Calculated properties

| compound | system | method | remark | result |
|---|---|---|---|---|
| pristine Cu(110) | reaction MoCl5 → MoCl4* + Cl* at a full inhibitor layer of (dimethylamino)trimethylsilane (bound by SiMe3(NMe2) → SiC5H14N* + ½ H2; 1.9 per nm²), supercell area 1.08 nm², p_gas = 10 Pa | transition-state theory on r2SCAN+rVV10 | not checked against measurements; an unconfirmed saddle; the inhibitors move aside, over an unknown barrier; with estimated vibrations | Arrhenius Ea of the reaction from the adsorbed state at 400 °C 0.51 eV; log₁₀ of the Arrhenius prefactor for the surface reaction starting from the adsorbed state, in s⁻¹, at 400 °C 13.2; log10 of the rate constant from the adsorbed state in s⁻¹ at 400 °C 9.4; log10 of the back-reaction rate constant in s⁻¹ at 400 °C 7.1; log10 of the site-normalised forward rate (s⁻¹) at 400 °C, reverse step neglected 4.1 |
| (2×2)-O/Ru(0001) with 1/4 ML of O at hcp sites | HfCl4 adsorbed on a full inhibitor layer of butanethiol (bound by BuSH → C4H9S* + ½ H2; 5.7 per nm²), 1.76 nm² surface unit cell | rev-vdW-DF2//r2SCAN+rVV10 | not checked against measurements | ΔE_ads for the molecularly adsorbed state (negative = stable) -0.29 eV |
| clean TiN(100) | Mo(CO)6 adsorbed on a full inhibitor layer of aniline (bound by aniline → C6H6N* + ½ H2; 4.5 per nm²), less one molecule per cell,, 1.78 nm² surface unit cell | r2SCAN+rVV10 | not checked against measurements; its electronic state is in doubt | ΔE_ads for the molecularly adsorbed state (negative = stable) -0.64 eV |
| amorphous Si3N4 surface with 4.3 F atoms and 4.3 NH groups per nm² | (1-ethyl-1,4-cyclohexadiene)(ethylbenzene)ruthenium adsorbed, 1.16 nm² surface unit cell | transition-state theory on ωB97M-V//r2SCAN+rVV10 | not checked against measurements; crowded by its periodic images; one patch of a glass that a learned potential made; the slab has a lower form | activation energy for molecular desorption from the Arrhenius equation at 250 °C 0.99 eV; log10 k_des (k_des in s⁻¹) for desorption of the intact molecule at 150 °C 6.5; log10 k_des (k_des in s⁻¹) for desorption of the intact molecule at 250 °C 8.8; log10 k_des (k_des in s⁻¹) for desorption of the intact molecule at 350 °C 10.3; log10 k_des (k_des in s⁻¹) for desorption of the intact molecule at 450 °C 11.4 |
| amorphous HfO2 with 6.7 F per nm² | reaction [C6H6N]H* + Ru(EtCp)2 → [C6H6N]Ru(EtCp)* + EtCpH (Ru(EtCp)2 = bis(ethylcyclopentadienyl)ruthenium) at a full inhibitor layer of aniline (bound by aniline → aniline*; 3.3 per nm²), less one molecule per cell,, 1.19 nm² cell, gas at 10 Pa | transition-state theory on HSE06-D3(BJ)//r2SCAN+rVV10 | not checked against measurements; one patch of a glass that a learned potential made; other bonds change too; the slab has a lower form; with estimated vibrations | Arrhenius activation energy for product desorption into the gas phase at 250 °C 0.77 eV; log10 k in s⁻¹ for the product desorption step at 250 °C 10.8 |
| amorphous TiO2 with 4.1 OH per nm² | reaction Mo(C6H6)2 → Mo(C6H6)* + C6H6, 1.46 nm² cell | rev-vdW-DF2//r2SCAN+rVV10 | r2SCAN+rVV10 missed its lab check on barriers; a lower path may exist; a spin crossing wasn't calculated; a structure isn't fully relaxed; one patch of a glass that a learned potential made; the saddle covers only part of the step; the saddle may be that of another motion | ETS relative to the separated reactants 0.09 eV |
| pristine W(110) | reaction Ru(acac)3 → C15H20O6Ru* + H* (by C-H scission; Ru(acac)3 = tris(acetylacetonato)ruthenium), 1.48 nm² surface unit cell | r2SCAN+rVV10 | this method missed its lab check on barriers; a lower path may exist; crowded by its periodic images; the adsorbed molecule has a nearly broken bond | activation barrier relative to the adsorbed state 2.15 eV |
| Mo(110) surface covered by half a monolayer of oxygen on triply coordinated sites in a (2×1) pattern | reaction Ru(tmm)(CO)3 → Ru(CO)3* + tmm* (Ru(tmm)(CO)3 = tricarbonyl(trimethylenemethane)ruthenium), supercell area 1.12 nm², p_gas = 10 Pa | transition-state theory on r2SCAN+rVV10 | this method missed its lab check on sticking probabilities; a lower, reacted state exists; crowded by its periodic images; with estimated vibrations | Arrhenius Ea of the reaction from the adsorbed state at 250 °C 0.49 eV; log₁₀ of the Arrhenius prefactor for the surface reaction starting from the adsorbed state, in s⁻¹, at 250 °C 13.8; log10 of the rate constant from the adsorbed state in s⁻¹ at 250 °C 9.1; log10 of the back-reaction rate constant in s⁻¹ at 250 °C 7.3; log10 of the site-normalised forward rate (s⁻¹) at 250 °C, reverse step neglected 3.5 |
| amorphous SiO2 with 4.1×10¹⁴ OH/cm² | (1,3-cyclohexadiene)(methylcyclopentadienyl)iridium adsorbed on a full inhibitor layer of (dimethylamino)trimethylsilane (bound by SiMe3(NMe2) + H* → SiC3H9* + C2H7N; 2.8 per nm²), 1.45 nm² surface unit cell | r2SCAN+rVV10 | one patch of a glass that a learned potential made; the slab has a lower form | nearest-neighbor distance from the molecule's H to surface O 2.43 angstrom; vertical position of the precursor's Ir atom relative to the topmost non-hydrogen atom of the unperturbed layer, positive above 1.5 angstrom; net molecular charge in the adsorbed state (Bader partitioning) 0.00 e |
| model native oxide of Mo: a-MoO3, 4.1 OH nm⁻² | MoO2Cl2 adsorbed on a full inhibitor layer of bis(dimethylamino)dimethylsilane (bound by SiMe2(NMe2)2 + H* → SiC4H12N* + C2H7N; 2.0 per nm²), supercell area 1.46 nm², p_gas = 10 Pa | transition-state theory on r2SCAN+rVV10 | not checked against measurements; one patch of a glass that a learned potential made; with estimated vibrations | log10 θeq of the intact molecule at 400 °C, neglecting reactions -8.5 |